Computed values

* tetragonal Li₂MgSnS₄ (I4̄), on the lattice of Li2MgGeS4: r2SCAN calculated E_gap 3.11 eV